Calculated properties

formula & symmetry & theory & volume [Å³ per atom] \\
\hline
Ba$_{2}$Sr$_{6}$Mg & Immm & DFT-PBEsol & 49.0 \\